- Ag2TaNbO6 (R-3): LDA hole effective mass mh* harmonically averaged over directions 1.689 mₑ
- CdZn2SnSe2Te2 (Cmm2): r2SCAN hole effective mass mh* harmonically averaged over directions 0.623 mₑ
- Sc2Se2Te, sheet, +3.6% biaxial strain in its plane: PBEsol hole effective mass mh* harmonically averaged over directions 0.191 mₑ, strain energy 19.17 meV/atom, avg. in-plane σ2D (tension > 0) 3.196 N/m
- rhombohedral SnMg2GeO6 (R3, rhombohedral): PBE+D3 hole effective mass mh* harmonically averaged over directions 2.078 mₑ
- monoclinic TiNiNa2O4 (P2/m, monoclinic), -0.75% biaxial strain parallel to (100): PBE (remark: doubtful) hole effective mass mh* harmonically averaged over directions 1.327 mₑ
- monoclinic PZT 50/50 (Cm, monoclinic): BLYP hole effective mass mh* harmonically averaged over directions 0.625 mₑ
- monoclinic Ti2N2O (Cc, monoclinic), -2.4% biaxial strain parallel to (001): PBE (remark: doubtful) hole effective mass mh* harmonically averaged over directions 1.193 mₑ
- orthorhombic rubidium trisulfide (Cmc21, orthorhombic), +0.5% biaxial strain parallel to (100): LDA (remark: doubtful: the differences between the cells may be largely numerical noise or rounding) hole effective mass mh* harmonically averaged over directions 3.020 mₑ
- monoclinic Sn2S3Se (Cm, monoclinic), external pressure of 1.5 GPa: PBE+D3(BJ) hole effective mass mh* harmonically averaged over directions 1.063 mₑ
- tetragonal GeSc2S4 (I-4m2, tetragonal): GLLB-SC hole effective mass mh* harmonically averaged over directions 0.182 mₑ
- In2SeS (P-6m2): LDA (VWN) hole effective mass mh* harmonically averaged over directions 0.113 mₑ
- monoclinic Al2GaInO6 (Cm, monoclinic): PBE (remark: doubtful) hole effective mass mh* harmonically averaged over directions 3.930 mₑ
- tetragonal PbZrSr2O6 (P4/m, tetragonal): vdW-DF-C09 hole effective mass mh* harmonically averaged over directions 1.166 mₑ
- cubic CeOSe (F-43m, cubic): r2SCAN hole effective mass mh* harmonically averaged over directions 1.243 mₑ
- orthorhombic Sn3SiO8 (Immm, orthorhombic): RPBE hole effective mass mh* harmonically averaged over directions 1.473 mₑ
- monoclinic rubidium hydroxide (P21/m, monoclinic), +0.75% biaxial strain parallel to (010): PBEsol (remark: doubtful) hole effective mass mh* harmonically averaged over directions 1.880 mₑ
- tetragonal MgKCsSe2 (P-4m2, tetragonal), external pressure of 1.5 GPa: GLLB-SC (remark: doubtful) hole effective mass mh* harmonically averaged over directions 1.525 mₑ
- orthorhombic Pb2STe (Pmm2, orthorhombic), -3% biaxial strain parallel to (100): r2SCAN (remark: doubtful) hole effective mass mh* harmonically averaged over directions 0.206 mₑ
- orthorhombic NbScBa2O6 (Pmm2, orthorhombic), +2.4% equibiaxial strain in (010), other strain components zero: r2SCAN hole effective mass mh* harmonically averaged over directions 1.745 mₑ, strain energy 14.42 meV/atom, average in-plane normal stress (+ tensile, − compressive) 6.783 GPa
- tetragonal Al3AsSb2 (I-4m2, tetragonal): LDA hole effective mass mh* harmonically averaged over directions 0.170 mₑ
- monoclinic Ge2SSe3 (C2, monoclinic), +2.4% equibiaxial strain in (001), other strain components zero: r2SCAN (remark: doubtful) hole effective mass mh* harmonically averaged over directions 1.311 mₑ
- monoclinic AlGa3N4 (Pm, monoclinic), [010] axis strained uniaxially by +1.2%: vdW-DF-C09 hole effective mass mh* harmonically averaged over directions 0.601 mₑ
- monoclinic Al2Ga3P4As (Cm, monoclinic): PBEsol hole effective mass mh* harmonically averaged over directions 0.262 mₑ
- tetragonal Pb3STe2 (I4/mmm, tetragonal), +1.6% equibiaxial strain in (001), other strain components zero: PBE (remark: doubtful) hole effective mass mh* harmonically averaged over directions 0.172 mₑ
- monoclinic Cd4SSe2Te (Cm, monoclinic), [010] axis strained uniaxially by -2%: AM05 hole effective mass mh* harmonically averaged over directions 0.160 mₑ
- rhombohedral AlFeBi2O6 (R3, rhombohedral): PBEsol (remark: not the ground state; doubtful) hole effective mass mh* harmonically averaged over directions 4.572 mₑ
- orthorhombic SnSiO4 (C2221, orthorhombic): PBE hole effective mass mh* harmonically averaged over directions 4.204 mₑ, Voigt–Reuss–Hill shear modulus 17.37 GPa, Hill-averaged Young's modulus 36.13 GPa, ω_max(Γ) of the simulation cell 1022 1/cm
- monoclinic SnSSe (Cm, monoclinic), -2% biaxial strain parallel to (001): r2SCAN+D3(BJ) hole effective mass mh* harmonically averaged over directions 0.436 mₑ, strain energy 5.192 meV/atom, average in-plane normal stress (+ tensile, − compressive) -1.709 GPa
- rhombohedral NbTaLi2O6 (R3, rhombohedral), [0001] axis strained uniaxially by -1.6%: PBEsol hole effective mass mh* harmonically averaged over directions 1.971 mₑ
- tetragonal Hf2BiKO6 (P4/mmm, tetragonal): PBEsol (remark: doubtful) hole effective mass mh* harmonically averaged over directions 1.712 mₑ
- orthorhombic Ge3Si3N8 (Imm2, orthorhombic): r2SCAN hole effective mass mh* harmonically averaged over directions 0.757 mₑ
- tetragonal ZrSnBa2O6 (P4/mmm, tetragonal): PBEsol (remark: doubtful) hole effective mass mh* harmonically averaged over directions 1.095 mₑ